DFT results

tetragonal Nb3Au2 (I4/mmm, #139), As at the Au position (As(Au)), 1 out of 10
functional: GGA-PBEsol
density of states within about 0.4 eV of the Fermi level: 0.604 states/eV per atom